amorphous ternary oxide containing indium and gallium in a mole ratio of 2 to 1, O atom (bonded to 2 In and 2 Ga; 3.67 Å from the defect) at an O vacancy holding two H (charge +2; as one H on metal and a hydroxyl; the missing O was bonded to 3 In and 1 Ga; nearest metals In at 2.1 Å, Ga at 2.1 Å, In at 2.4 Å, In at 2.6 Å and In at 3.3 Å) | LAK on r²SCAN geometries (remark: such values missed their lab check; a learned potential made the glass) | ¹⁷O quadrupolar coupling constant C_Q: -1.66 MHz
InGaZnO4 with an amorphous structure, In atom (neighbours O at 2.03, 2.10, 2.15, 2.40 and 2.53 Å; H at 1.92 Å; nearest metal Zn at 3.00 Å; 1.92 Å from the defect) at interstitial H (charge -1; as H on metal; nearest metals In at 1.9 Å, In at 2.0 Å, Zn at 3.3 Å, Zn at 3.3 Å and Ga at 3.3 Å) | LAK ΔSCF on r²SCAN geometries (remark: not checked against measurements; a learned potential made the glass; usually not the lowest form at this charge; without the cell's charged background, about 0.2 eV higher per unit of positive charge) | In 3d binding energy relative to the average for indium in the defect-free film: -0.34 eV
single W adatom on Si(111), with one CH3 on each top Si atom, without surface reaction | r²SCAN+rVV10 (remark: this method missed its lab check; rests on an intact structure that is metastable against reacting with the surface) | adsorption energy relative to the isolated gas-phase atom (positive = exothermic): 0.27 eV
bare W(110), reaction Hf(MeCp)2Me(OMe) → Hf(MeCp)2(OMe)* + Me* (Hf(MeCp)2Me(OMe) = methoxo(methyl)bis(methylcyclopentadienyl)hafnium) at a full inhibitor layer of bis(dimethylamino)dimethylsilane (bound by SiMe2(NMe2)2 → SiC4H12N* + C2H6N*; 1.3 per nm²), 1.48 nm² cell | r²SCAN+rVV10 (remark: not checked against measurements; an unconfirmed saddle; the inhibitors move aside, over an unknown barrier) | transition-state level, with the zero of energy at the separated reactants: 1.37 eV | activation barrier from the adsorbed state: 2.16 eV | increase in TS energy caused by the inhibitor, relative to the uninhibited surface, each at its best site: 4.45 eV
hydroxylated wurtzite ZnO(0001), with 5.6 bridging OH per nm², reaction O-ZnEt* + H2O → O-Zn(OH)* + C2H6 (co-reactant's ligand exchange; following O-H* + ZnEt2 → O-ZnEt* + C2H6; the grafted Zn is bonded to one O and one OH of the surface), 1.08 nm² cell | HSE06-D3(BJ)//r²SCAN+rVV10 (remark: r2SCAN+rVV10 missed its lab check on barriers; the barrier may be largely the molecule's release from another site; the polar slab has an unscreened field) | activation energy from the adsorbed state: 1.13 eV | ΔE‡ measured from the infinitely separated reactants: -0.06 eV | reverse barrier from the adsorbed products: 1.19 eV
wurtzite AlN with Ca on 8.33% of the cation sites and Zr on 8.33% of the cation sites, (0001) film at +2% biaxial strain, one quasi-random Al40Ca4Zr4N48 cell | DFT (PBEsol) (remark: not checked against measurements) | clamped static relative permittivity perpendicular to the c axis: 9.92 | ε_zz (static, z ∥ c) at constant strain: 12.97
bare, unpassivated NiSi(010) (space group No. 62, Pnma setting, b shortest), O atom (bonded to N, and to Si of the surface) of intact adsorbed NO, coverage 0.89 × 10¹⁴ cm⁻² | r²SCAN+rVV10 (remark: the thin slab distorts; the surface is metastable, as it has a lower form; at best metastable, as a reacted form is lower) | oxygen–nitrogen bond length: 1.46 Å | O–Si bond length to the surface: 1.69 Å | height h above the top non-H atom of the adsorbate-free slab: 1.3 Å
transfer of one CH3C(CH2)CH3 ligand from adsorbed Sc(CH3C(CH2)CH3)Br2 onto the Al/Sc-terminated Al3Sc(111) surface to leave adsorbed ScBr2 | optB88-vdW//rev-vdW-DF2 (remark: this method puts whole depositions too far uphill) | reaction energy with each species adsorbed separately: 0.44 eV